crystal & symmetry & case & theory & remark & surface energy [J/m²] \\
\hline
La2Zr2O7 & Fd-3m & (111) surface & DFT (r2SCAN) & may be polar & 1.5 \\
AgIn$_{5}$La & P4/mmm, tetragonal & (100) facet & DFT-PBEsol & - & 0.7 \\